Computed values

At the LDA level, Pb substituting for Ge in ZnGeO3 (Pnma) (1 in 8) (remark: doubtful: it includes the strain energy of another functional's geometry) shows a substitution energy of 3.6 eV.
At the MACE-MPA-0 (machine-learned potential) level, the (100) NbTa2O6 surface (P4_2/mnm) (film 9.9 angstroms in thickness) shows a surface energy of 1.0 J/m².